DFT (PBE) run on TaTiO4(010) in Cmmm, no. 65, 13.6 Å film finished: surface energy per unit area = 0.41 J/m^2